| Formula | Theory | Remark | (+/0) thermodynamic transition level above the valence band edge [eV] | (+/0) thermodynamic transition level below the conduction band edge [eV] | ε(+1/0) − E_vac [eV] | (0/-) thermodynamic transition level above the valence band edge [eV] | (0/-) thermodynamic transition level below the conduction band edge [eV] | ε(0/-1) − E_vac [eV] |
|---|---|---|---|---|---|---|---|---|
| substitutional CO at the Se site in a freestanding InSe monolayer | r²SCAN+rVV10 + SOC | the same atoms are lower as another defect; such values missed their lab check | 0.62 | 1.42 | -5.62 | 1.88 | 0.16 | -4.36 |